[r²SCAN + harmonic transition-state theory] an O vacancy near the interface of SiO2 on the polar faces of Al0.25Ga0.75N, 5.9 Å into the amorphous SiO2 from interface 1, the metal face, (0001), of Al0.25Ga0.75N against SiO2, total charge 0, reaction: among the atoms of Si-Si + H2, a step that breaks H-H and forms Si-H and Si-H (remark: one path at one site in one model; a more direct path may be much lower; may include a change elsewhere in the stack; the reactants have a lower arrangement; only H's modes are counted; no tunnelling; not checked against measurements): kinetic isotope effect on the forward rate, hydrogen over deuterium (at 125 °C) = 2.0, kinetic isotope effect on the forward rate, hydrogen over deuterium (at 400 °C) = 2.0
[r²SCAN + harmonic transition-state theory] O vacancy in the interfacial region of orthorhombic HfO₂(100) on amorphous SiO₂, 1.8 Å into the orthorhombic HfO2 from interface 2, total charge +1, reaction: H in the O vacancy → the vacancy + H on a nearby anion (remark: one path at one site in one model; only H's modes are counted; no tunnelling; not checked against measurements): kinetic isotope effect on the forward rate, hydrogen over deuterium (at 125 °C) = 1.6, kinetic isotope effect on the forward rate, hydrogen over deuterium (at 400 °C) = 1.5, kinetic isotope effect on the reverse rate, hydrogen over deuterium (at 125 °C) = 4.6, kinetic isotope effect on the reverse rate, hydrogen over deuterium (at 400 °C) = 2.6
[r²SCAN + harmonic transition-state theory] O vacancy near the interface of SiO₂ on polar 4H-SiC surfaces, 5.6 Å into the amorphous SiO2 from interface 2, the C face, (000-1), of 4H-SiC against SiO2, total charge 0, reaction: Si-Si + a free H atom → Si• + H-Si, or a bridge of H (remark: one path at one site in one model; only H's modes are counted; no tunnelling; not checked against measurements): kinetic isotope effect on the forward rate, hydrogen over deuterium (at 125 °C) = 1.3, kinetic isotope effect on the forward rate, hydrogen over deuterium (at 400 °C) = 1.4, kinetic isotope effect on the reverse rate, hydrogen over deuterium (at 125 °C) = 4.1, kinetic isotope effect on the reverse rate, hydrogen over deuterium (at 400 °C) = 2.2
[r²SCAN + harmonic transition-state theory] an N vacancy near the interface of Si3N4 on the polar faces of Al0.25Ga0.75N, 1.4 Å into the amorphous Si3N4 from interface 2, the N face, (000-1), of Al0.25Ga0.75N against Si3N4, total charge +1, reaction: the N vacancy + H2 → 2 H on its cations (remark: one path at one site in one model; the bonds that change differ from those named; the reactants have a lower arrangement; only H's modes are counted; no tunnelling; not checked against measurements): kinetic isotope effect on the forward rate, hydrogen over deuterium (at 125 °C) = 1.9, kinetic isotope effect on the forward rate, hydrogen over deuterium (at 400 °C) = 1.8
[r²SCAN + harmonic transition-state theory] a Ge dangling bond (backed by two Si and one Ge) near the interface of SiO2 on relaxed Si0.5Ge0.5(001), 0.9 Å into the Si0.5Ge0.5 from interface 1, total charge 0, reaction: Ge-H + H′2 → Ge-H′ + HH′ (remark: one path at one site in one model; HSE06 and r2SCAN have different tops; only H's modes are counted; no tunnelling; the same calculation in HSE06 missed its lab check): kinetic isotope effect on the forward rate, hydrogen over deuterium (at 125 °C) = 2.0, kinetic isotope effect on the forward rate, hydrogen over deuterium (at 400 °C) = 1.8, kinetic isotope effect on the reverse rate, hydrogen over deuterium (at 125 °C) = 2.0, kinetic isotope effect on the reverse rate, hydrogen over deuterium (at 400 °C) = 1.8
[r²SCAN+rVV10 + harmonic transition-state theory] S vacancy near the interface of a-HfO₂ on ML MoS₂, 1.5 Å into the monolayer MoS2 from interface 2, total charge +1, reaction: H in the S vacancy → the vacancy + H on a nearby anion (remark: one path at one site in one model; only H's modes are counted; no tunnelling; not checked against measurements): kinetic isotope effect on the forward rate, hydrogen over deuterium (at 125 °C) = 1.0, kinetic isotope effect on the forward rate, hydrogen over deuterium (at 400 °C) = 1.2
[r²SCAN + harmonic transition-state theory] a regular Si-O bond near the interface of SiO2 on GaN(1-100), 1.3 Å into the amorphous SiO2 from interface 1, total charge 0, reaction: Si-O + H2O → Si-OH + H-O (remark: one path at one site in one model; the bonds that change differ from those named; may include a change elsewhere in the stack; only H's modes are counted, with one too many at the saddle; no tunnelling; not checked against measurements): kinetic isotope effect on the forward rate, hydrogen over deuterium (at 125 °C) = 1.9, kinetic isotope effect on the forward rate, hydrogen over deuterium (at 400 °C) = 1.4, kinetic isotope effect on the reverse rate, hydrogen over deuterium (at 125 °C) = 1.6, kinetic isotope effect on the reverse rate, hydrogen over deuterium (at 400 °C) = 1.3
[r²SCAN + harmonic transition-state theory] unsaturated Ga bond with As_2O back-bonds near the interface of Al₂O₃ on cation-terminated In₀.₅Ga₀.₅As(001), 0.5 Å into the In0.5Ga0.5As from interface 2, the lower cation-terminated (001) face of In0.5Ga0.5As against Al2O3, total charge -1, reaction: Ga-H → bare Ga + H in a nearby bond (remark: one path at one site in one model; the bonds that change differ from those named; only H's modes are counted; no tunnelling; not checked against measurements): kinetic isotope effect on the forward rate, hydrogen over deuterium (at 125 °C) = 2.2, kinetic isotope effect on the forward rate, hydrogen over deuterium (at 400 °C) = 1.7, kinetic isotope effect on the reverse rate, hydrogen over deuterium (at 125 °C) = 2.3, kinetic isotope effect on the reverse rate, hydrogen over deuterium (at 400 °C) = 1.8